Calculated properties

We ran r²SCAN+rVV10 on GeSi6C3 (R3m) and found that its N(E) within ~0.2 eV of EF is 0.189 states/eV per atom.

When TiWPt2Al4 (#25) (-2% biaxial strain in the (001) plane) is calculated with DFT (r2SCAN), the N(E) within ~0.2 eV of EF is 0.459 states/eV per atom, the strain energy is 12.04 meV/atom and the average in-plane stress (tensile positive) is -6.586 GPa.

We ran hybrid DFT (HSE06) on Mg3Y3PtCu2 (#189) (at 4 GPa) and found that its N(E) within ~0.2 eV of EF is 0.741 states/eV per atom.

We ran DFT (r2SCAN) on Hf5Ga3 (#123) and found that its N(E) within ~0.2 eV of EF is 0.502 states/eV per atom.

We ran optB88-vdW on Sc2Al (P63/mmc) (+1% biaxial strain in the (10-10) plane) and found that its N(E) within ~0.2 eV of EF is 1.382 states/eV per atom.

We ran MS-PBEl on Pt6Al (#148) and found that its N(E) within ~0.2 eV of EF is 0.809 states/eV per atom.

When CrNi4Au3 (#139) is calculated with DFT (r2SCAN), the N(E) within ~0.2 eV of EF is 1.030 states/eV per atom, the near-EF spin polarization is -21.73 % and the largest local spin magnetic moment μ_spin is 3.368 μ_B.

When Co4ZnIn3 (#123) is calculated with PBEsol+SOC, the N(E) within ~0.2 eV of EF is 0.671 states/eV per atom.

We ran TPSS on Ag7Ga2 (#164) (+1% uniaxial strain along [0001]) and found that its N(E) within ~0.2 eV of EF is 0.272 states/eV per atom.

When Sc5AgAu4 (#123) is calculated with DFT (r2SCAN) (remark: doubtful), the N(E) within ~0.2 eV of EF is 0.684 states/eV per atom.

We ran HSE12 on SnPbAs2 (#160) and found that its N(E) within ~0.2 eV of EF is 0.356 states/eV per atom and its avg. Fermi velocity vF is 8.739 10⁵ m/s.

We ran PBEsol+SOC on L12 VRh3 (+1.6% biaxial strain in the (001) plane) (remark: doubtful: the average over energy may be far from the value at the Fermi level itself, and can even change the other way) and found that its N(E) within ~0.2 eV of EF is 0.641 states/eV per atom.

When Hg7Al (#225) is calculated with WC, the N(E) within ~0.2 eV of EF is 0.278 states/eV per atom.

When LiCu8 (#139) is calculated with WC, the N(E) within ~0.2 eV of EF is 0.288 states/eV per atom.

When ordered In0.5Ga1.5NAs (#8) (at 3 GPa) is calculated with rSCAN, the N(E) within ~0.2 eV of EF is 0.062 states/eV per atom.

We ran LDA+SOC on bcc Fe (-2.4% uniaxial strain along [111]) and found that its N(E) within ~0.2 eV of EF is 1.022 states/eV per atom, its largest local spin magnetic moment μ_spin is 1.989 μ_B and its maximum magnitude of the site-projected orbital moment is 0.045 μ_B. When unstrained Fe (Im-3m) is measured, the ordered moment is 2.18 μB (for Fe, spin moment, 3d plus 4s, neutron diffraction).

We ran OFR2 on CaLiGa3 (#119) (-4.5% uniaxial strain along [100]) and found that its N(E) within ~0.2 eV of EF is 0.346 states/eV per atom.

We ran SOGGA on Nb2PdS4 (#12) and found that its N(E) within ~0.2 eV of EF is 0.537 states/eV per atom.

When TiNbGa2As2 (#99) (on the lattice of TiNbSi2As2) is calculated with rev-vdW-DF2, the N(E) within ~0.2 eV of EF is 0.455 states/eV per atom.

We ran DFT (PBEsol) on VCoGe (P63mc) and found that its N(E) within ~0.2 eV of EF is 0.375 states/eV per atom, its Hill-averaged shear modulus GH is 81.12 GPa, its Young's modulus E in the Hill approximation is 211.7 GPa, its ΔE (vs. P4/nmm phase) is -265.8 meV/atom, its Poisson's ratio from the Hill-averaged bulk and shear moduli is 0.305 and its polycrystalline P-wave velocity is 6.012 km s⁻¹.

We ran DFT (LDA) on MoN (P63/mmc) (+2.4% uniaxial strain along [1-100], other dimensions held) and found that its N(E) within ~0.2 eV of EF is 0.412 states/eV per atom.

We ran TM on IrPtNi2Al4 (#107) (+3% uniaxial strain along [110], other dimensions held) and found that its N(E) within ~0.2 eV of EF is 0.475 states/eV per atom.

We ran DFT (r2SCAN) on ZrPtIn (#189) and found that its N(E) within ~0.2 eV of EF is 0.276 states/eV per atom.

We ran DFT (r2SCAN) on VNbMoMn (P42/mmc) (on the lattice of VWMoMn) (remark: doubtful) and found that its N(E) within ~0.2 eV of EF is 0.415 states/eV per atom, its near-EF spin polarization is -39.05 % and its largest local spin magnetic moment μ_spin is 1.978 μ_B.

When ordered Mg0.5Zn0.5S0.5Se0.5 (#10) (at 6 GPa) is calculated with DFT (PBEsol), the N(E) within ~0.2 eV of EF is 0.163 states/eV per atom.

When IrCuNi2Al4 (#166) is calculated with DFT (PBEsol), the N(E) within ~0.2 eV of EF is 0.304 states/eV per atom, the Hill-averaged shear modulus GH is 82.40 GPa, the Young's modulus E in the Hill approximation is 214.1 GPa, the second-order elastic constant C11 is 312.3 GPa, the second-order elastic constant C12 is 122.5 GPa and the second-order elastic constant C13 is 95.73 GPa.

We ran DFT (PBEsol) on IrCo3Ag (#160) (remark: doubtful) and found that its N(E) within ~0.2 eV of EF is 1.227 states/eV per atom.

We ran MVS on KGeO (#139) (on the lattice of RbGeO) and found that its N(E) within ~0.2 eV of EF is 0.258 states/eV per atom.

We ran revTPSS on Ti3C2N (#71) and found that its N(E) within ~0.2 eV of EF is 0.261 states/eV per atom.

When Co5Pd4Ni (#156) (+2% uniaxial strain along [1-100], other dimensions held) is calculated with DFT (PBEsol), the N(E) within ~0.2 eV of EF is 1.022 states/eV per atom, the near-EF spin polarization is -68.81 %, the largest local spin magnetic moment μ_spin is 1.931 μ_B, the strain energy is 5.032 meV/atom and the applied uniaxial stress (σ > 0 for tension) is 6.373 GPa.

When CrMn2Co (#225) (+2.4% biaxial strain in the (110) plane) is calculated with DFT (PBEsol) (remark: doubtful), the N(E) within ~0.2 eV of EF is 0.349 states/eV per atom, the avg. Fermi velocity vF is 3.250 10⁵ m/s, the near-EF spin polarization is 23.49 %, the largest local spin magnetic moment μ_spin is 2.472 μ_B, the magnetocrystalline anisotropy energy (positive for an easy axis) is -0.007 meV/atom and the magnetocrystalline anisotropy energy density (positive for an easy axis) is -0.104 MJ/m³.

When ScPd6Ge2 (#189) is calculated with r²SCAN-L, the N(E) within ~0.2 eV of EF is 0.285 states/eV per atom.